Relaxed structures from a DFT study of Sn on Se's site in MgZn7Se8 (F-43m)

They can include metastable forms and reference structures, such as a clean host or a free molecule. Learned potentials proposed many of the starting structures, and made any amorphous part.

A periodic cell (Mg4Se31SnZn28, charge +3, net moment 1 μB), relaxed in HSE06:
64
Lattice="0 11.4043 0 -11.4043 0 0 0 0 11.4043" pbc="T T T"
Zn -5.72 0.037 0.049
Zn -8.569 2.863 0.015
Mg -5.708 5.739 0.034
Zn -8.55 8.576 0
Zn -2.864 8.593 0.049
Zn -2.861 2.791 0.086
Zn -11.388 5.726 0.05
Se -1.416 4.262 1.412
Se -9.95 7.155 1.398
Se -7.127 9.985 1.434
Se -1.458 10.008 1.436
Se -4.286 1.425 1.5
Se -9.945 1.466 1.453
Se -7.181 4.291 1.46
Se -4.246 7.185 1.45
Zn -2.776 5.771 2.736
Zn -11.301 8.676 2.741
Zn -8.549 0.022 2.842
Zn -11.396 2.842 2.84
Zn -5.845 2.779 2.766
Zn -8.606 5.72 2.836
Zn -5.691 8.57 2.82
Zn -2.846 11.393 2.885
Se -1.299 7.171 4.089
Se -9.942 4.228 4.233
Se -1.429 1.444 4.273
Se -7.164 1.459 4.282
Se -4.218 4.427 4.336
Se -7.171 7.183 4.256
Se -4.245 9.917 4.254
Se -9.968 10.028 4.279
Zn -6.263 5.339 5.423
Zn -2.582 8.685 5.456
Mg -11.312 5.756 5.642
Mg -5.671 0.004 5.693
Zn -8.638 2.791 5.699
Zn -2.869 2.771 5.692
Zn -8.607 8.584 5.712
Zn -0.034 11.4 5.692
Sn -3.631 6.213 6.46
Se -10.056 1.433 7.13
Se -1.552 4.401 7.099
Se -7.199 10.012 7.125
Se -1.431 9.966 7.135
Se -4.253 1.466 7.157
Se -7.244 4.176 7.21
Se -9.949 7.183 7.162
Zn -2.86 0.012 8.52
Zn -11.373 8.578 8.54
Zn -8.611 0.043 8.564
Zn -5.733 2.767 8.562
Zn -8.609 5.733 8.556
Zn -11.327 2.797 8.672
Zn -6.042 8.929 8.885
Zn -2.56 5.337 9.137
Se -1.503 1.482 9.929
Se -7.167 7.138 9.944
Se -9.953 9.956 9.949
Se -7.158 1.42 10.003
Se -9.992 4.318 9.998
Se -1.405 7.191 10.021
Se -4.254 10.034 10.006
Se -4.341 4.138 10.054
Mg -11.401 0.042 11.377

A periodic cell (Mg4Se31SnZn28, charge +2, net moment 2 μB), relaxed in HSE06:
64
Lattice="0 11.4043 0 -11.4043 0 0 0 0 11.4043" pbc="T T T"
Zn -5.713 0.024 0.028
Zn -8.566 2.838 0.007
Zn -2.841 2.819 0.038
Zn -11.38 5.681 0.042
Mg -5.699 5.698 0.037
Zn -8.584 8.553 0.031
Zn -2.849 8.546 0.059
Se -4.287 1.434 1.441
Se -1.429 4.27 1.428
Se -9.988 7.136 1.439
Se -7.13 9.975 1.419
Se -9.96 1.453 1.455
Se -7.17 4.246 1.451
Se -4.256 7.157 1.46
Se -1.451 9.968 1.456
Zn -8.563 0.002 2.839
Zn -2.841 0.028 2.833
Zn -5.748 2.833 2.835
Zn -0.002 2.844 2.85
Zn -8.593 5.674 2.826
Zn -2.857 5.697 2.81
Zn -11.391 8.586 2.835
Zn -5.71 8.554 2.823
Se -7.17 1.45 4.246
Se -9.961 4.242 4.246
Se -1.447 7.129 4.23
Se -7.189 7.165 4.229
Se -4.279 9.991 4.206
Se -1.427 1.431 4.273
Se -4.257 4.279 4.276
Se -9.984 9.993 4.272
Zn -6.01 5.489 5.482
Zn -2.613 8.843 5.468
Zn -11.388 0.029 5.688
Mg -5.689 0.038 5.688
Zn -8.591 2.822 5.68
Zn -2.859 2.81 5.7
Mg -11.376 5.707 5.695
Zn -8.609 8.544 5.696
Sn -3.924 6.768 6.788
Se -9.997 1.442 7.132
Se -1.477 4.27 7.128
Se -7.171 9.971 7.106
Se -4.258 1.464 7.157
Se -7.186 4.232 7.156
Se -9.961 7.157 7.157
Se -1.389 10.024 7.159
Zn -2.853 0.045 8.535
Zn -8.608 5.69 8.541
Zn -8.585 0.028 8.552
Zn -11.403 2.846 8.577
Zn -5.716 2.821 8.556
Zn -11.376 8.557 8.556
Zn -2.635 5.491 8.885
Zn -6.077 8.922 8.93
Se -1.46 1.461 9.949
Se -9.94 9.948 9.946
Se -7.134 1.419 9.977
Se -4.288 4.195 10.008
Se -9.989 4.272 9.985
Se -7.185 7.108 9.97
Se -1.377 7.172 10.041
Se -4.234 9.993 9.991
Mg -11.4 0.003 11.394

A periodic cell (Mg4Se31SnZn28, charge +1, net moment 3 μB), relaxed in HSE06:
64
Lattice="0 11.4043 0 -11.4043 0 0 0 0 11.4043" pbc="T T T"
Zn -5.717 0.013 0.014
Zn -8.552 2.849 0
Zn -2.843 2.829 0.016
Zn -11.387 5.684 0.014
Zn -8.573 8.559 0.016
Zn -2.852 8.55 0.018
Se -4.276 1.424 1.421
Se -9.946 1.454 1.449
Se -7.15 4.251 1.439
Se -1.424 4.271 1.421
Se -9.977 7.126 1.422
Se -4.248 7.153 1.443
Se -7.13 9.977 1.421
Se -1.45 9.952 1.445
Zn -8.555 -0.001 2.847
Zn -2.841 0.012 2.828
Zn -11.401 2.845 2.846
Zn -5.72 2.831 2.826
Zn -8.57 5.681 2.826
Zn -2.857 5.699 2.822
Zn -5.703 8.545 2.823
Zn -11.389 8.561 2.828
Se -7.157 1.451 4.241
Se -9.95 4.245 4.241
Se -4.256 4.247 4.242
Se -7.155 7.146 4.242
Se -1.43 7.136 4.211
Se -4.266 9.972 4.212
Se -1.423 1.422 4.267
Se -9.979 9.977 4.268
Zn -5.873 5.529 5.526
Zn -2.667 8.736 5.52
Zn -11.389 0.012 5.689
Mg -5.697 0.012 5.694
Zn -8.571 2.83 5.686
Zn -2.852 2.823 5.698
Mg -11.39 5.705 5.693
Zn -8.578 8.549 5.699
Se -9.977 1.424 7.122
Se -7.154 4.247 7.14
Se -1.421 4.217 7.129
Sn -4.278 7.125 7.132
Se -7.184 9.981 7.129
Se -1.398 10.003 7.145
Se -4.248 1.45 7.152
Se -9.953 7.154 7.152
Zn -5.703 2.828 8.546
Zn -8.574 5.699 8.546
Zn -8.573 0.016 8.563
Zn -2.854 0.018 8.551
Zn -11.386 2.828 8.563
Zn -11.384 8.548 8.551
Zn -2.672 5.524 8.723
Zn -5.878 8.731 8.723
Se -1.454 1.453 9.946
Se -9.949 9.948 9.947
Se -7.128 1.425 9.973
Se -4.263 4.214 9.97
Se -9.975 4.274 9.972
Se -7.188 7.139 9.97
Se -1.397 7.145 10
Se -4.256 10.004 9.999
Mg -11.4 0.002 11.397
Mg -5.697 5.706 11.397

A periodic cell (Mg4Se31SnZn28, net moment 2 μB), relaxed in HSE06:
64
Lattice="0 11.4043 0 -11.4043 0 0 0 0 11.4043" pbc="T T T"
Zn -2.838 2.816 0.033
Zn -8.552 2.851 0.004
Mg -5.7 5.704 0.008
Zn -0.001 5.696 0.008
Zn -8.586 8.564 0.032
Zn -2.848 8.553 0.005
Zn -5.707 11.402 0.009
Se -4.285 1.426 1.423
Se -1.426 4.277 1.425
Se -9.977 7.117 1.423
Se -7.127 9.976 1.424
Se -1.439 9.964 1.426
Se -9.941 1.461 1.458
Se -7.158 4.245 1.458
Se -4.243 7.16 1.45
Zn -8.541 0.004 2.85
Zn -2.829 0.026 2.812
Zn -5.707 2.845 2.846
Zn -11.398 2.861 2.849
Zn -8.558 5.696 2.848
Zn -11.378 8.573 2.813
Zn -2.84 5.719 2.853
Zn -5.685 8.562 2.853
Se -7.152 1.455 4.248
Se -9.95 4.252 4.249
Se -1.4 7.179 4.178
Se -4.227 10.007 4.175
Se -1.415 1.438 4.262
Se -4.269 4.27 4.266
Se -7.131 7.132 4.268
Se -9.964 9.987 4.263
Zn -2.769 8.642 5.615
Zn -11.376 0.027 5.683
Zn -8.58 2.824 5.689
Zn -2.854 2.835 5.695
Zn -5.842 5.558 5.669
Mg -0.017 5.722 5.686
Zn -8.568 8.547 5.695
Mg -5.681 11.389 5.686
Se -9.975 1.428 7.129
Se -1.449 4.233 7.147
Sn -4.222 7.179 7.083
Se -7.17 9.956 7.145
Se -1.364 10.04 7.112
Se -4.246 1.447 7.152
Se -7.193 4.209 7.165
Se -9.957 7.157 7.152
Zn -0.009 8.564 8.535
Zn -2.837 11.397 8.535
Zn -8.566 0 8.554
Zn -11.403 2.838 8.554
Zn -5.712 2.811 8.557
Zn -8.591 5.691 8.556
Zn -2.813 5.548 8.696
Zn -5.853 8.598 8.697
Se -1.456 1.455 9.944
Se -9.949 9.945 9.943
Se -7.14 1.409 9.986
Se -4.282 4.166 10.013
Se -9.993 4.264 9.985
Se -7.234 7.123 10.01
Se -1.42 7.129 9.98
Se -4.271 9.985 9.981
Mg -11.387 0.015 11.389

A periodic cell (Mg4Se31SnZn28, charge -2), relaxed in HSE06 with forces of up to 0.13 eV/Å left:
64
Lattice="0 11.4043 0 -11.4043 0 0 0 0 11.4043" pbc="T T T"
Mg -11.395 0.009 0.009
Zn -5.705 0.017 0.017
Zn -2.853 2.82 0.02
Zn -11.387 5.697 0.016
Zn -8.584 8.549 0.021
Se -4.276 1.421 1.431
Se -7.139 4.263 1.428
Se -1.415 4.26 1.422
Se -9.984 7.126 1.432
Se -4.252 7.151 1.449
Se -7.144 9.988 1.421
Se -1.443 9.959 1.442
Se -9.94 1.463 1.456
Zn -2.856 0.001 2.831
Zn -5.711 2.834 2.83
Zn -8.569 5.691 2.829
Zn -11.403 8.546 2.833
Zn -0.005 2.848 2.861
Zn -2.854 5.69 2.859
Zn -5.713 8.549 2.858
Zn -8.555 11.398 2.861
Se -7.157 1.445 4.249
Se -9.958 4.246 4.249
Se -4.271 4.214 4.216
Se -7.19 7.133 4.215
Se -1.419 7.156 4.189
Se -4.247 9.985 4.187
Se -1.42 1.417 4.264
Se -9.987 9.984 4.264
Zn 0.001 0 5.715
Zn -8.57 2.833 5.711
Zn -2.853 2.85 5.699
Zn -5.704 5.702 5.679
Mg -0.036 5.708 5.705
Zn -2.859 8.547 5.698
Zn -8.554 8.551 5.7
Mg -5.695 11.367 5.705
Se -9.983 1.421 7.118
Se -7.173 4.231 7.121
Se -1.385 10.019 7.138
Se -4.249 1.443 7.154
Se -1.394 4.17 7.154
Sn -4.287 7.118 7.157
Se -9.96 7.153 7.154
Se -7.232 10.008 7.155
Zn -5.699 2.868 8.546
Zn -8.535 5.705 8.546
Zn -8.581 0.022 8.562
Zn -11.382 2.823 8.562
Zn -2.822 5.675 8.552
Zn -5.727 8.58 8.555
Zn -0.019 8.553 8.565
Zn -2.85 11.384 8.565
Se -7.132 1.43 9.981
Se -1.44 1.447 9.962
Se -4.226 4.183 9.989
Se -9.973 4.27 9.981
Se -1.372 7.127 10.035
Se -7.22 7.177 9.99
Se -9.957 9.963 9.963
Se -4.276 10.032 10.036
Mg -5.679 5.723 11.341
Zn -8.543 2.86 11.401
Zn -2.852 8.55 11.391

A periodic cell (Mg4Se31SnZn28, charge -1, net moment 1 μB), relaxed in HSE06:
64
Lattice="0 11.4043 0 -11.4043 0 0 0 0 11.4043" pbc="T T T"
Mg -11.393 0.013 0.009
Zn -2.841 2.819 0.031
Zn -8.542 2.868 0.014
Zn -0.009 5.71 -0.001
Zn -8.586 8.562 0.032
Zn -5.699 11.397 0.009
Se -4.283 1.427 1.429
Se -7.132 4.273 1.445
Se -1.418 4.273 1.429
Se -9.975 7.117 1.428
Se -4.247 7.157 1.447
Se -1.453 9.947 1.418
Se -7.131 9.983 1.435
Se -9.935 1.467 1.462
Zn -2.836 0.01 2.81
Zn -5.698 2.856 2.842
Zn -8.539 5.711 2.849
Zn -11.389 8.563 2.811
Zn -8.54 0.007 2.863
Zn -11.392 2.866 2.86
Zn -2.838 5.718 2.854
Zn -5.685 8.561 2.861
Se -7.146 1.467 4.249
Se -9.935 4.26 4.249
Se -1.401 7.175 4.183
Se -4.228 10.003 4.184
Se -1.407 1.42 4.251
Se -4.256 4.258 4.265
Se -7.126 7.134 4.284
Se -9.981 9.988 4.257
Zn -11.387 0.014 5.704
Zn -8.566 2.839 5.706
Zn -2.838 2.82 5.699
Zn -5.783 5.581 5.698
Mg -0.019 5.717 5.692
Zn -8.574 8.562 5.706
Zn -2.807 8.597 5.657
Mg -5.689 11.383 5.694
Se -9.972 1.433 7.122
Se -1.364 4.145 7.124
Se -7.258 10.043 7.132
Se -1.376 10.028 7.128
Se -4.247 1.442 7.157
Se -7.176 4.224 7.175
Se -9.961 7.157 7.157
Sn -4.23 7.189 7.165
Zn -2.845 5.534 8.49
Zn -5.848 8.58 8.504
Zn -8.599 0.028 8.581
Zn -11.376 2.81 8.578
Zn -5.694 2.825 8.575
Zn -8.569 5.716 8.574
Zn -0.031 8.547 8.562
Zn -2.856 11.376 8.564
Se -7.14 1.422 9.998
Se -1.451 1.441 9.96
Se -4.237 4.173 9.997
Se -9.981 4.27 9.992
Se -1.439 7.088 9.963
Se -7.227 7.175 9.996
Se -9.969 9.95 9.962
Se -4.308 9.982 9.978
Mg -5.684 5.724 11.351
Zn -2.862 8.542 11.366

A periodic cell (Mg4Se31SnZn28, charge +2), relaxed in HSE06:
64
Lattice="0 11.4043 0 -11.4043 0 0 0 0 11.4043" pbc="T T T"
Zn -8.569 2.866 0.019
Zn -0.01 5.722 0.023
Zn -2.857 8.583 0.039
Zn -5.712 0.035 0.066
Zn -2.836 2.761 0.099
Mg -5.71 5.736 0.052
Se -1.423 4.27 1.415
Se -9.929 7.133 1.374
Se -7.118 9.961 1.435
Se -1.442 10.017 1.404
Se -4.289 1.43 1.519
Se -9.946 1.468 1.459
Se -7.177 4.282 1.476
Se -4.243 7.188 1.457
Zn -11.277 8.675 2.706
Zn -8.525 0.027 2.834
Zn -11.399 2.858 2.846
Zn -5.75 2.88 2.85
Zn -2.762 5.792 2.779
Zn -8.583 5.718 2.861
Zn -5.672 8.573 2.862
Zn -2.829 11.395 2.877
Se -1.254 7.217 4.033
Se -9.951 4.244 4.248
Se -7.143 1.476 4.26
Se -1.433 1.462 4.278
Se -4.221 4.45 4.345
Se -7.12 7.146 4.317
Se -4.202 9.928 4.252
Se -9.947 10.03 4.263
Zn -2.658 8.536 5.529
Zn -6.156 5.356 5.61
Mg -11.367 5.785 5.63
Mg -5.648 0.014 5.669
Zn -8.651 2.765 5.68
Zn -2.868 2.841 5.695
Zn -8.598 8.571 5.701
Zn -0.03 11.401 5.677
Sn -3.809 6.478 6.652
Se -10.074 1.436 7.134
Se -1.554 4.418 7.109
Se -7.188 10.018 7.113
Se -1.429 9.977 7.095
Se -4.248 1.484 7.152
Se -7.3 4.118 7.237
Se -9.96 7.184 7.158
Zn -2.834 0.02 8.496
Zn -0.015 8.579 8.522
Zn -8.627 0.036 8.555
Zn -5.747 2.754 8.577
Zn -0.006 2.89 8.584
Zn -8.63 5.721 8.554
Zn -6.032 8.929 8.874
Zn -2.754 5.351 9.033
Se -1.479 1.489 9.915
Se -7.148 7.123 9.92
Se -9.952 9.925 9.937
Se -7.173 1.391 10.015
Se -10.007 4.306 9.995
Se -1.472 7.152 9.969
Se -4.246 10.043 9.995
Se -4.375 4.075 10.118
Mg -11.377 0.047 11.354
Zn -8.532 8.552 11.388

A periodic cell (Mg4Se31SnZn28, charge +1, net moment 1 μB), relaxed in HSE06:
64
Lattice="0 11.4043 0 -11.4043 0 0 0 0 11.4043" pbc="T T T"
Zn -2.821 2.791 0.043
Zn -8.54 2.86 0.02
Mg -5.698 5.704 0.016
Zn -8.612 8.579 0.044
Se -4.285 1.414 1.421
Se -1.417 4.269 1.42
Se -9.989 7.114 1.422
Se -4.237 7.165 1.431
Se -7.134 9.984 1.418
Se -1.434 9.965 1.412
Se -9.933 1.468 1.462
Se -7.144 4.258 1.472
Zn -2.813 0.026 2.803
Zn -5.695 2.833 2.84
Zn -8.568 5.706 2.84
Zn -2.815 5.746 2.807
Zn -11.375 8.587 2.804
Zn -5.656 8.587 2.807
Zn -8.53 0.025 2.855
Zn -11.376 2.872 2.855
Se -1.409 1.443 4.25
Se -1.384 7.169 4.165
Se -4.234 10.019 4.164
Se -7.136 1.466 4.266
Se -9.936 4.266 4.266
Se -4.215 4.286 4.265
Se -7.114 7.185 4.266
Se -9.959 9.993 4.251
Zn -6.055 5.346 5.374
Zn -2.764 8.64 5.517
Zn -11.378 0.024 5.669
Zn -8.567 2.835 5.705
Zn -2.827 2.808 5.717
Mg -0.013 5.723 5.69
Zn -8.594 8.573 5.716
Mg -5.68 11.388 5.69
Se -9.97 1.432 7.119
Se -4.244 1.44 7.145
Se -1.435 4.226 7.146
Se -9.961 7.158 7.145
Se -7.178 9.966 7.146
Se -1.388 10.013 7.086
Se -7.144 4.258 7.188
Sn -4.054 7.347 7.294
Zn -0.003 8.575 8.519
Zn -2.826 11.399 8.518
Zn -8.578 0.01 8.562
Zn -11.392 2.825 8.56
Zn -5.687 2.785 8.567
Zn -8.616 5.715 8.567
Zn -2.811 5.451 8.725
Zn -5.951 8.594 8.725
Se -1.452 1.441 9.939
Se -1.447 7.133 9.934
Se -9.961 9.949 9.939
Se -4.267 9.955 9.933
Se -7.14 1.413 9.985
Se -4.295 4.136 10.047
Se -9.988 4.26 9.984
Se -7.265 7.108 10.046
Mg -11.376 0.025 11.396
Zn -0.009 5.69 11.393
Zn -2.841 8.56 11.397
Zn -5.71 11.391 11.394

A periodic cell (Mg4Se31SnZn28, charge +4), relaxed in DD-RSH-CAM:
64
Lattice="0 11.4043 0 -11.4043 0 0 0 0 11.4043" pbc="T T T"
Zn -5.669 0.046 0.006
Zn -8.569 2.834 0.025
Zn -11.358 5.734 0.006
Zn -2.668 2.729 0.144
Mg -5.705 5.698 0.144
Zn -2.828 8.574 0.075
Zn -8.679 8.739 0.148
Se -9.958 1.445 1.444
Se -4.258 1.448 1.407
Se -1.396 4.332 1.415
Se -9.956 7.144 1.408
Se -7.071 10.008 1.415
Se -1.412 9.99 1.431
Se -7.17 4.232 1.463
Se -4.232 7.171 1.451
Zn -8.543 0.013 2.827
Zn -2.816 0.029 2.818
Zn -5.678 2.843 2.806
Zn -11.39 2.861 2.826
Zn -8.559 5.725 2.806
Zn -2.84 5.738 2.818
Zn -11.374 8.585 2.82
Zn -5.665 8.564 2.818
Se -7.105 1.452 4.215
Se -4.201 4.245 4.228
Se -9.951 4.299 4.215
Se -1.413 7.144 4.21
Se -7.156 7.201 4.229
Se -4.259 9.992 4.209
Se -1.399 1.438 4.252
Se -9.964 10.002 4.253
Zn -6.075 5.326 5.155
Zn -2.505 8.899 5.367
Zn -8.712 2.692 5.488
Zn -11.378 0.024 5.674
Mg -5.667 0.029 5.679
Zn -2.832 2.788 5.681
Mg -11.374 5.737 5.679
Zn -8.613 8.569 5.681
Se -9.962 1.441 7.113
Se -4.23 1.447 7.132
Se -1.406 4.229 7.071
Se -9.956 7.173 7.132
Se -7.174 9.996 7.072
Se -1.387 10.016 7.149
Se -7.099 4.304 7.16
Sn -5.278 6.128 8.085
Zn -8.551 0.043 8.518
Zn -2.837 0.036 8.526
Zn -5.713 2.676 8.544
Zn -11.361 2.851 8.517
Zn -8.728 5.689 8.545
Zn -11.367 8.567 8.526
Zn -2.311 5.346 8.922
Zn -6.06 9.093 8.925
Se -1.434 1.485 9.903
Se -4.309 4.308 9.894
Se -7.097 7.093 9.895
Se -9.919 9.971 9.902
Se -7.144 1.415 9.995
Se -9.989 4.258 9.996
Se -1.379 7.208 10.011
Se -4.194 10.024 10.012
Mg -11.382 0.023 11.359

A periodic cell (Mg4Se31SnZn28, charge +3, net moment 1 μB), relaxed in DD-RSH-CAM:
64
Lattice="0 11.4043 0 -11.4043 0 0 0 0 11.4043" pbc="T T T"
Zn -5.716 0.037 0.049
Zn -8.568 2.866 0.015
Mg -5.71 5.739 0.035
Zn -2.863 8.594 0.048
Zn -2.867 2.785 0.087
Zn -11.389 5.734 0.051
Se -9.951 1.459 1.445
Se -1.417 4.26 1.406
Se -9.948 7.159 1.396
Se -4.253 7.178 1.442
Se -7.127 9.984 1.432
Se -1.452 10.017 1.429
Se -4.289 1.424 1.51
Se -7.174 4.3 1.459
Zn -2.775 5.772 2.73
Zn -11.301 8.678 2.741
Zn -8.545 0.026 2.842
Zn -11.392 2.844 2.836
Zn -5.834 2.794 2.778
Zn -8.606 5.728 2.836
Zn -5.691 8.57 2.819
Zn -2.848 11.39 2.886
Se -1.294 7.162 4.097
Se -9.943 4.234 4.239
Se -1.426 1.444 4.27
Se -7.153 1.459 4.29
Se -4.216 4.434 4.343
Se -7.169 7.189 4.258
Se -4.257 9.922 4.264
Se -9.967 10.032 4.28
Zn -6.283 5.328 5.421
Zn -2.583 8.692 5.454
Mg -11.306 5.758 5.639
Mg -5.672 0.006 5.693
Zn -8.642 2.784 5.703
Zn -2.866 2.765 5.69
Zn -8.606 8.586 5.712
Zn -0.036 11.397 5.694
Sn -3.631 6.199 6.46
Se -10.065 1.431 7.133
Se -1.548 4.413 7.089
Se -7.19 10.016 7.116
Se -1.433 9.964 7.14
Se -4.26 1.459 7.15
Se -7.252 4.168 7.22
Se -9.955 7.176 7.155
Zn -2.859 0.014 8.521
Zn -11.37 8.579 8.541
Zn -8.609 0.042 8.56
Zn -5.733 2.765 8.564
Zn -8.61 5.735 8.559
Zn -11.339 2.807 8.663
Zn -6.025 8.913 8.865
Zn -2.558 5.325 9.151
Se -1.498 1.479 9.935
Se -7.154 7.128 9.944
Se -7.159 1.416 10.005
Se -9.998 4.32 9.999
Se -1.407 7.196 10.018
Se -9.957 9.963 9.955
Se -4.251 10.033 10.004
Se -4.356 4.14 10.066
Mg -11.401 0.044 11.375
Zn -8.545 8.575 11.397

A periodic cell (Mg4Se31SnZn28, charge +2, net moment 2 μB), relaxed in DD-RSH-CAM:
64
Lattice="0 11.4043 0 -11.4043 0 0 0 0 11.4043" pbc="T T T"
Zn -5.706 0.024 0.026
Zn -8.562 2.835 0.002
Zn -2.844 2.817 0.043
Zn -11.379 5.685 0.044
Mg -5.702 5.7 0.038
Zn -8.582 8.546 0.029
Zn -2.849 8.55 0.057
Se -9.96 1.447 1.447
Se -4.288 1.434 1.442
Se -7.17 4.251 1.449
Se -1.427 4.271 1.432
Se -9.99 7.132 1.438
Se -7.131 9.978 1.41
Se -4.259 7.157 1.458
Se -1.449 9.974 1.455
Zn -8.562 0 2.837
Zn -2.842 0.034 2.831
Zn -5.746 2.832 2.833
Zn 0.001 2.84 2.846
Zn -8.595 5.68 2.824
Zn -2.859 5.698 2.807
Zn -11.385 8.587 2.83
Zn -5.714 8.556 2.82
Se -7.17 1.45 4.25
Se -9.965 4.245 4.247
Se -1.444 7.13 4.231
Se -7.189 7.165 4.227
Se -4.287 9.998 4.205
Se -1.43 1.435 4.277
Se -4.265 4.281 4.277
Se -9.986 9.994 4.278
Zn -6.035 5.477 5.476
Zn -2.606 8.864 5.46
Zn -11.386 0.035 5.69
Mg -5.693 0.041 5.691
Zn -8.596 2.82 5.685
Zn -2.863 2.81 5.702
Mg -11.371 5.709 5.696
Zn -8.609 8.545 5.696
Sn -3.907 6.747 6.772
Se -10.001 1.442 7.133
Se -1.478 4.278 7.128
Se -7.167 9.97 7.102
Se -4.261 1.46 7.157
Se -7.189 4.226 7.161
Se -9.966 7.158 7.157
Se -1.385 10.027 7.16
Zn -8.583 0.029 8.545
Zn -2.852 0.044 8.54
Zn -8.61 5.69 8.543
Zn -11.402 2.847 8.576
Zn -5.718 2.818 8.558
Zn -11.376 8.56 8.559
Zn -2.628 5.48 8.91
Zn -6.071 8.914 8.921
Se -9.934 9.952 9.949
Se -7.133 1.411 9.978
Se -1.459 1.461 9.956
Se -4.297 4.193 10.016
Se -9.99 4.276 9.989
Se -7.18 7.101 9.969
Se -1.375 7.172 10.043
Se -4.235 9.992 9.99
Mg -11.395 0.003 11.391

A periodic cell (Mg4Se31SnZn28, charge +1, net moment 3 μB), relaxed in DD-RSH-CAM:
64
Lattice="0 11.4043 0 -11.4043 0 0 0 0 11.4043" pbc="T T T"
Zn -5.716 0.013 0.014
Zn -8.552 2.849 0.001
Zn -2.844 2.83 0.015
Zn -11.387 5.685 0.014
Zn -8.572 8.558 0.014
Zn -2.851 8.551 0.021
Se -9.953 1.447 1.444
Se -4.276 1.424 1.422
Se -7.143 4.258 1.433
Se -1.425 4.269 1.421
Se -9.977 7.126 1.422
Se -4.255 7.147 1.437
Se -7.132 9.977 1.42
Se -1.443 9.959 1.439
Zn -8.555 0 2.847
Zn -2.841 0.011 2.828
Zn -11.4 2.845 2.846
Zn -5.72 2.832 2.826
Zn -8.569 5.681 2.826
Zn -2.856 5.699 2.82
Zn -5.702 8.546 2.82
Zn -11.39 8.56 2.828
Se -7.152 1.446 4.246
Se -9.955 4.249 4.247
Se -4.251 4.244 4.24
Se -1.424 7.125 4.217
Se -7.158 7.151 4.24
Se -4.277 9.979 4.217
Se -1.423 1.421 4.266
Se -9.98 9.977 4.267
Zn -5.886 5.515 5.513
Zn -2.657 8.745 5.509
Zn -11.389 0.012 5.69
Mg -5.697 0.015 5.691
Zn -8.57 2.831 5.686
Zn -2.851 2.821 5.699
Mg -11.387 5.705 5.69
Zn -8.58 8.55 5.699
Se -9.976 1.425 7.123
Se -4.254 1.443 7.146
Se -7.157 4.244 7.147
Se -1.413 4.223 7.117
Se -9.959 7.147 7.146
Sn -4.277 7.126 7.132
Se -7.179 9.989 7.117
Se -1.397 10.005 7.151
Zn -5.703 2.825 8.547
Zn -8.576 5.699 8.546
Zn -8.572 0.015 8.563
Zn -2.853 0.021 8.551
Zn -11.387 2.829 8.562
Zn -11.381 8.549 8.551
Zn -2.659 5.511 8.735
Zn -5.891 8.744 8.735
Se -7.129 1.425 9.974
Se -1.448 1.448 9.953
Se -4.274 4.219 9.977
Se -9.976 4.273 9.973
Se -7.183 7.128 9.977
Se -1.395 7.15 10.002
Se -9.954 9.954 9.954
Se -4.251 10.006 10.002
Mg -11.399 0.003 11.396
Mg -5.697 5.706 11.398

A periodic cell (Mg4Se31SnZn28, net moment 2 μB), relaxed in DD-RSH-CAM with forces of up to 0.13 eV/Å left:
64
Lattice="0 11.4043 0 -11.4043 0 0 0 0 11.4043" pbc="T T T"
Zn -2.836 2.814 0.035
Zn -8.552 2.851 0.005
Mg -5.701 5.703 0.01
Zn -0.001 5.696 0.008
Zn -8.588 8.566 0.033
Zn -2.848 8.553 0.006
Zn -5.708 11.402 0.009
Se -4.287 1.426 1.424
Se -1.427 4.276 1.427
Se -9.977 7.116 1.425
Se -4.25 7.153 1.444
Se -7.127 9.975 1.426
Se -1.432 9.971 1.418
Se -9.947 1.455 1.452
Se -7.152 4.251 1.453
Zn -8.54 0.006 2.848
Zn -2.826 0.028 2.809
Zn -5.708 2.846 2.847
Zn -11.397 2.862 2.848
Zn -8.558 5.695 2.848
Zn -11.376 8.576 2.811
Zn -2.841 5.719 2.852
Zn -5.685 8.561 2.852
Se -1.389 7.168 4.18
Se -4.238 10.019 4.175
Se -7.146 1.449 4.254
Se -1.415 1.44 4.261
Se -9.956 4.258 4.255
Se -4.268 4.27 4.266
Se -7.131 7.133 4.268
Se -9.962 9.987 4.261
Zn -2.748 8.663 5.596
Zn -11.373 0.03 5.679
Zn -8.582 2.821 5.686
Zn -2.854 2.835 5.696
Zn -5.854 5.544 5.665
Mg -0.014 5.722 5.685
Zn -8.568 8.547 5.696
Mg -5.682 11.393 5.685
Se -9.975 1.428 7.132
Se -4.252 1.441 7.147
Se -1.441 4.24 7.137
Se -9.962 7.15 7.147
Sn -4.218 7.183 7.078
Se -7.163 9.963 7.136
Se -1.358 10.046 7.117
Se -7.203 4.2 7.171
Zn -0.007 8.563 8.536
Zn -2.838 11.399 8.536
Zn -5.712 2.809 8.558
Zn 0 2.839 8.553
Zn -8.592 5.691 8.557
Zn -8.565 11.403 8.554
Zn -2.807 5.534 8.707
Zn -5.867 8.604 8.708
Se -1.451 1.448 9.95
Se -9.956 9.951 9.949
Se -7.141 1.408 9.986
Se -4.293 4.165 10.027
Se -9.993 4.263 9.986
Se -7.234 7.112 10.023
Se -1.42 7.13 9.98
Se -4.27 9.986 9.982
Mg -11.386 0.017 11.387
